Calculations on a gain peak (mostly the symmetric N-H stretch of hydrogen-bonded NH2 bonded to Hf and Si) in the infrared difference spectrum (after less before, reacting groups only, field normal to the surface, 20 cm-1 line width) of the step N-HfCl3* + N2H4 → N-HfCl2(NHNH2)* + HCl (earlier: HfCl4 binds at N-H and loses Cl as HCl) on β-phase Si3N4 (0001) surface with areal densities of 6.0 NH2/nm² and 6.0 NH/nm² (in-plane cell area of 1.5 nm²) with r2SCAN+rVV10 (remark: not checked against measurements; the product may have lower forms) yield an infrared intensity gained (per cell, as that of one line of the same height) of 9.5 km/mol.

With r2SCAN+rVV10, we obtain for a gain peak (mostly the rock of CH3 bonded to N; the highest in wavenumber of 3 such) in the infrared difference spectrum (after less before, reacting groups only, field normal to the surface, 20 cm-1 line width) of the step SiMe3(NMe2) → SiMe3* + NMe2* on clean monoclinic ZrO2(-111) surface (in-plane cell area of 1.3 nm²) (remark: not checked against measurements; the product may have lower forms) an infrared intensity gained (per cell, as that of one line of the same height) of 4.8 km/mol.

With r2SCAN+rVV10, we obtain for a gain peak (mostly the Si-H stretch of SiH bonded to three Si) in the infrared difference spectrum (after less before, reacting groups only, field normal to the surface, 20 cm-1 line width) of the step PH3(g) → PH2* + H* (at two bonded surface atoms (bare Si and bare Si)) on otherwise H-terminated Si(110) (in-plane cell area of 1.3 nm²) (remark: not checked against measurements; the product may have lower forms) an infrared intensity gained (per cell, as that of one line of the same height) of 15 km/mol.

With r2SCAN+rVV10, we obtain for a gain peak (mostly the antisymmetric C-H stretch of CH3 bonded to C) in the infrared difference spectrum (after less before, reacting groups only, field normal to the surface, 20 cm-1 line width) of the step O-H* + SiMe3(OEt) → O-SiMe2(OEt)* + CH4 on α-cristobalite SiO2(101) slab bearing 4.9 single silanols (≡Si-OH) per square nanometer of surface (in-plane cell area of 1.6 nm²) (remark: not checked against measurements; the product may have lower forms) an infrared intensity gained (per cell, as that of one line of the same height) of 16 km/mol.

With r2SCAN+rVV10, we obtain for a gain peak (mostly the symmetric C-H stretch of CH3 bonded to C) in the infrared difference spectrum (after less before, reacting groups only, field normal to the surface, 20 cm-1 line width) of the step ZnEt2 → ZnEt* + Et* on clean Ir(111) surface (in-plane cell area of 1.0 nm²) (remark: not checked against measurements; noisy force constants; the product may have lower forms) an infrared intensity gained (per cell, as that of one line of the same height) of 2.8 km/mol.

With r2SCAN+rVV10, we obtain for a gain peak (mostly the O-H stretch of hydrogen-bonded OH bonded to Ga and In) in the infrared difference spectrum (after less before, reacting groups only, field normal to the surface, 20 cm-1 line width) of the step O-H* + HfCl4 → O-HfCl3* + HCl on amorphous InGaZnO4 slab bearing 6.9 OH per square nanometer of surface (in-plane cell area of 1.2 nm²) (remark: not checked against measurements; one small patch, and a learned potential made the glass; the product may have lower forms) an infrared intensity gained (per cell, as that of one line of the same height) of 16 km/mol.

With r2SCAN+rVV10, we obtain for a gain peak (mostly the antisymmetric C-H stretch of CH3 bonded to N; the higher in wavenumber of 2 such) in the infrared difference spectrum (after less before, reacting groups only, field normal to the surface, 20 cm-1 line width) of the step SiMe3(NMe2) → SiMe3* + NMe2* on bare InP(110) surface with no adsorbates (in-plane cell area of 1.5 nm²) (remark: not checked against measurements; the product may have lower forms) an infrared intensity gained (per cell, as that of one line of the same height) of 7.0 km/mol.

With r2SCAN+rVV10, we obtain for a gain peak (mostly the symmetric N-H stretch of NH2 bonded to Mo and N) in the infrared difference spectrum (after less before, reacting groups only, field normal to the surface, 20 cm-1 line width) of the step N2H4 → NHNH2* + H* (N2H4 dissociates at a bond to H) on O/Mo(110) (2×1), 0.5 ML in threefold hollow sites (in-plane cell area of 1.1 nm²) (remark: not checked against measurements; the product may have lower forms) an infrared intensity gained (per cell, as that of one line of the same height) of 1.5 km/mol.

With r2SCAN+rVV10, we obtain for a gain peak (mostly the antisymmetric B-H stretch of BH2 bonded to two Ge) in the infrared difference spectrum (after less before, reacting groups only, field normal to the surface, 20 cm-1 line width) of the step B2H6(g) → BH3* + BH3(g) (at two bonded surface atoms (bare Ge and bare Ge)) on otherwise H-terminated Ge(110) (in-plane cell area of 1.4 nm²) (remark: not checked against measurements; the product may have lower forms) an infrared intensity gained (per cell, as that of one line of the same height) of 1.4 km/mol.

Calculations on a gain peak (mostly the antisymmetric deformation of CH3 bonded to C) in the infrared difference spectrum (after less before, reacting groups only, field normal to the surface, 20 cm-1 line width) of the step Pt(MeCp)Me3 → Pt(MeCp)Me2* + Me* on Ru(0001), with a quarter layer of O in hcp hollows (2×2) (1.0 nm² cell) with r2SCAN+rVV10 (remark: not checked against measurements; the product may have lower forms) yield an infrared intensity gained (per cell, as that of one line of the same height) of 9.1 km/mol.

Calculations on a gain peak (mostly the umbrella of CH3 bonded to Si) in the infrared difference spectrum (after less before, reacting groups only, field normal to the surface, 20 cm-1 line width) of the step SiMe3(NMe2) → SiMe3* + NMe2* on pristine hexagonal La2O3(0001) (in-plane cell area of 1.2 nm²) with r2SCAN+rVV10 (remark: not checked against measurements; the product may have lower forms) yield an infrared intensity gained (per cell, as that of one line of the same height) of 12 km/mol.

Calculations on a gain peak (mostly the O-H stretch of hydrogen-bonded OH bonded to two Hf; the higher in wavenumber of 2 such) in the infrared difference spectrum (after less before, reacting groups only, field normal to the surface, 20 cm-1 line width) of the step O-H* + MoF6 → O-MoF5* + HF on hydroxylated monoclinic HfO2(-111), with 2.3 terminal OH and 2.3 bridging OH per nm² (1.3 nm² cell) with r2SCAN+rVV10 (remark: not checked against measurements; other bonds also changed, which the equation doesn't show; the product may have lower forms) yield an infrared intensity gained (per cell, as that of one line of the same height) of 68 km/mol.

Calculations on a gain peak (mostly the antisymmetric C-H stretch of CH3 bonded to Si) in the infrared difference spectrum (after less before, reacting groups only, field normal to the surface, 20 cm-1 line width) of the step N-H* + SiMe3(NMe2) → N-SiMe3* + HNMe2 on GaN(10-10), with one NH2 on each top Ga and one H on each top N (1.0 nm² cell) with r2SCAN+rVV10 (remark: not checked against measurements; the product may have lower forms) yield an infrared intensity gained (per cell, as that of one line of the same height) of 10 km/mol.

With r2SCAN+rVV10, we obtain for a gain peak (mostly the antisymmetric deformation of CH3 bonded to Si) in the infrared difference spectrum (after less before, reacting groups only, field normal to the surface, 20 cm-1 line width) of the step Si-H* + SiMe3(NMe2) → Si-SiMe3* + HNMe2 on Si0.5Ge0.5(100)-(2×1), with one H on each dimer atom (1.2 nm² cell) (remark: not checked against measurements; one random arrangement of the alloy; the product may have lower forms) an infrared intensity gained (per cell, as that of one line of the same height) of 5.1 km/mol.